Computed values

CaMgCu2P2 [P-3m1] / PET-OMAD-S (machine-learned potential) (remark: without LO-TO splitting) / highest-frequency Γ mode without LO–TO splitting 325 1/cm
Hf₂Ti₂VSe₁₀ [C2/m] / rVV10 (remark: without LO-TO splitting) / highest-frequency Γ mode without LO–TO splitting 271 1/cm
Sc₃GaO [P6₃/mmc] / SevenNet-l3i5 (machine-learned potential) (remark: without LO-TO splitting) / highest-frequency Γ mode without LO–TO splitting 445 1/cm
Ag₃Cu [R3̄m] / PBEsol (remark: without LO-TO splitting) / highest-frequency Γ mode without LO–TO splitting 240 1/cm
Ca₂ZrO₄ [Pbam] / rigid-ion Morse (force field) (remark: without LO-TO splitting) / highest-frequency Γ mode without LO–TO splitting 767 1/cm
Ti₄RuPd [P4/mmm] / MACE-MPA-0 (machine-learned potential) (remark: without LO-TO splitting) / highest-frequency Γ mode without LO–TO splitting 317 1/cm
Y5GeTe4 [I4/m] / PBEsol (remark: without LO-TO splitting) / highest-frequency Γ mode without LO–TO splitting 211 1/cm
BeZnSn₂As₄ [I4̄2m] / PBEsol (remark: without LO-TO splitting) / highest-frequency Γ mode without LO–TO splitting 500 1/cm
CdZn₃Se₂Te₂ [Cm] / MACE-MPA-0 (machine-learned potential) (remark: without LO-TO splitting) / highest-frequency Γ mode without LO–TO splitting 188 1/cm
ScNbC₂ [P6₃/mmc] / PBEsol (remark: without LO-TO splitting) / highest-frequency Γ mode without LO–TO splitting 625 1/cm
Au₃Ag₂Sn₃ [P6₃/mcm] / PBEsol (remark: without LO-TO splitting) / highest-frequency Γ mode without LO–TO splitting 162 1/cm
Mg₂PdAu₈ [C2/m] / PBEsol (remark: without LO-TO splitting) / highest-frequency Γ mode without LO–TO splitting 246 1/cm
Pt₅PdGe₂Si [Amm2] / PET-OMAD-S (machine-learned potential) (remark: without LO-TO splitting) / highest-frequency Γ mode without LO–TO splitting 350 1/cm
YRuSi [P4/nmm] / PBEsol (remark: without LO-TO splitting) / highest-frequency Γ mode without LO–TO splitting 357 1/cm
BeGeSb₂ [I4̄2d] / PBEsol (remark: without LO-TO splitting) / highest-frequency Γ mode without LO–TO splitting 502 1/cm
FePt₃Ni₄ [Immm] / SevenNet-0 (machine-learned potential) (remark: without LO-TO splitting) / highest-frequency Γ mode without LO–TO splitting 223 1/cm
Au5Ag6Zn [Immm] / PBEsol (remark: without LO-TO splitting) / highest-frequency Γ mode without LO–TO splitting 165 1/cm
Co6Cu [C2/m] / MACE-MPA-0 (machine-learned potential) (remark: without LO-TO splitting) / highest-frequency Γ mode without LO–TO splitting 253 1/cm
InGaSSe [Cm] / PET-OMat-S+D3(BJ) (machine-learned potential) (remark: without LO-TO splitting) / highest-frequency Γ mode without LO–TO splitting 301 1/cm
IrZn₂Ge [P6₃/mmc] / MACE-MPA-0 (machine-learned potential) (remark: without LO-TO splitting) / highest-frequency Γ mode without LO–TO splitting 229 1/cm
HfZrB4 [P6/mmm] / PBEsol (remark: without LO-TO splitting) / highest-frequency Γ mode without LO–TO splitting 810 1/cm
ZnTa2O6 [P42/mnm] / MACE-MPA-0 (machine-learned potential) (remark: without LO-TO splitting) / highest-frequency Γ mode without LO–TO splitting 854 1/cm
Nb2W3Mo4 [P-3m1] / PBEsol (remark: without LO-TO splitting) / highest-frequency Γ mode without LO–TO splitting 254 1/cm
Tl₂MnCl₂Br₄ [I4/mmm] / PBEsol (remark: without LO-TO splitting) / highest-frequency Γ mode without LO–TO splitting 356 1/cm